Simulation summary

rev-vdW-DF2 gives the reaction NiCp(NO)* → Ni(Cp)* + NO* on Si-terminated NiSi2(111) precovered with 7.8 Cl per nm² (1.15 nm² cell) (remark: this method missed its lab check on clean surfaces' barriers; the surface itself rearranges; the layer rearranges into a higher form than its reference, and a lower one may exist; only an estimate, as no saddle converged; it binds differently on the clean surface) an energy of the transition state less that on the clean surface, both relative to the gas of 1.80 eV.